Simulation summary

Q: What does DFT (PBEsol) give for the (110) surface of Zr3Ni (Cmcm) (12.3 Å film)?
A: The vacuum work function is 3.50 eV.

Q: What does DFT (LDA) give for the (10-10) surface of Sc3FeIn3Ge2 (P-62m) (6.1 Å film)?
A: The vacuum work function is 3.94 eV.

Task: estimate the hybrid DFT (HSE06) result for the (001) Pd3AuSn surface (No. 15) (film 6.9 angstroms in thickness).
Answer: vacuum work function 4.76 eV

Task: estimate the hybrid DFT (HSE06) result for the (100) LuFe2Si2 surface (No. 139) (film 7.7 angstroms in thickness) (remark: doubtful).
Answer: vacuum work function 4.29 eV

Q: What does DFT (PBEsol) give for the (11-20) surface of Mg4Pt2GaSi (P-6m2) (4.3 Å film)?
A: The vacuum work function is 3.96 eV.

Task: estimate the hybrid DFT (HSE06) result for the (010) Ni2AlP surface (No. 14) (film 8.2 angstroms in thickness).
Answer: vacuum work function 4.70 eV

Task: estimate the PBEsol+SOC result for the (100) CeCuOTe surface (No. 129) (film 4.0 angstroms in thickness).
Answer: vacuum work function 3.33 eV

Task: estimate the DFT (r2SCAN) result for the (001) TaW2Mo8 surface (No. 12) (film 5.9 angstroms in thickness).
Answer: vacuum work function 3.81 eV